First-principles data

When the reaction Rh(C2H4)(Cp)* → Rh(Cp)* + C2H4* on Rh(100) is calculated with rev-vdW-DF2 (remark: the barrier may be far too high, as the path may not begin at the reactant's lowest pose), the Rh-C distance in the transition state (breaking bond) is 3.10 Å, the magnitude of the transition state's imaginary frequency (rigid slab) is 99 cm-1, the net Bader charge on the adsorbate in the transition state is -0.35 e and the zero-point correction to the forward barrier is -0.01 eV.
We ran ωB97X-D3(BJ) on the homogeneous gas-phase protolytic reaction between Ga(C2H5)3 and CH3CH2OH producing Ga(CH3CH2O)(C2H5)2 and C2H6 and found that its Ga-O distance (new bond in the first product) is 1.80 Å, its Ga-O Mayer bond order (new bond in the first product) is 1.03, its Hirshfeld charge on the Ga in the first product is 0.54 e, its H-C distance (new bond in the second product) is 1.10 Å and its H-C Mayer bond order (new bond in the second product) is 0.98.
We ran r2SCAN+rVV10 on a Se dopant on an O site (Se_{O}) in molybdite (MoO3) (on the 4c site with 1 Mo neighbours at a mean 1.67 Å) and found that its distance from the Se atom to its nearest neighbour, Mo (charge 0) is 2.17 Å and its displacement of the Se atom from the lattice site (charge 0) is 0.24 Å.
When the homogeneous gas-phase protolytic reaction between WCl4I2 and HI producing WCl3I3 and HCl is calculated with ωB97X-D3(BJ), the W-I distance (new bond in the first product) is 2.70 Å, the W-I Mayer bond order (new bond in the first product) is 1.08, the Hirshfeld charge on the W in the first product is 0.42 e, the H-Cl distance (new bond in the second product) is 1.28 Å and the H-Cl Mayer bond order (new bond in the second product) is 0.99.
We ran DFT (r2SCAN) on vacancy-assisted Co migration in Ru2Al3 in No. 139 (on Ru's site, paired with a vacancy of Ru, rich limits set by the pure elements or spontaneous vacancies, ignoring other compounds) (remark: this method missed its lab check; an upper bound; diffusion in real samples may be far faster) and found that its activation energy of diffusion with equilibrium vacancies (Ru-rich) is 5.73 eV and its activation energy of diffusion with equilibrium vacancies (Al-rich) is 3.82 eV.
We ran DFT (r2SCAN) on an O atom (bonded to 1 In and 3 Ga at 1.90 to 2.20 Å) in amorphous In-Ga oxide (In:Ga = 1:5) (defect-free, quenched sample 7) (remark: such values missed their lab check; a learned potential made the glass) and found that its quadrupole coupling C_Q of ¹⁷O is 3.14 MHz and its field-gradient asymmetry η is 0.09.
We ran DD-r2SCAN on Al on Ga's site next to a vacancy of O in β-Ga2O3 in C2/m (on the O site with 3 Ga neighbours at a mean 1.91 Å and the Ga site with 6 O neighbours at a mean 2.00 Å, net spin 0 μB at charge +2 and 1 μB at charge +1, in a metastable form at charge +2) (remark: one charge is never the lowest (negative U); the pair isn't bound at some charges; such values missed their lab check) and found that its vertical photoionization energy (electron release from charge +1) is 3.62 eV.
We ran ωB97X-D3(BJ) on the reactant complex of the gas-phase protolysis AlCl2F + HCl → AlCl3 + HF (singlet) and found that its Al-F distance (bond that the reaction breaks) is 1.66 Å, its Al-F Mayer bond order (bond that the reaction breaks) is 1.08, its H-Cl distance (bond that the reaction breaks) is 1.29 Å, its H-Cl Mayer bond order (bond that the reaction breaks) is 0.93, its Al-Cl distance (bond that the reaction forms) is 2.49 Å and its Al-Cl Mayer bond order (bond that the reaction forms) is 0.41.